DFT results

r²SCAN with HSE06 band edges run on LiSi2N3 [Cmc21], silicon-site phosphorus (P_Si) (remark: further charges may be stable) finished: photoluminescence linewidth at 300 K for recombination of a valence-band hole with the defect in charge state -3 = 0.79 eV
r²SCAN+U run on quadruple perovskite CaCu3Mn4O12 [Im-3] finished: ΔHf = -1.73 eV per atom